First-principles data

InAl2As3 (Cc), holes by HSE06+SOC => Seebeck coefficient at 900 K (doping 1e+18 per cm³) 661 μV/K, Seebeck coefficient at 900 K (doping 1e+19 per cm³) 463 μV/K, Seebeck coefficient at 900 K (doping 1e+20 per cm³) 273 μV/K, Seebeck coefficient at 900 K (doping 1e+21 per cm³) 119 μV/K
Sr6ZrO8 (Fm-3m) by r²SCAN => specific heat at 300 K 0.441 J/(g K)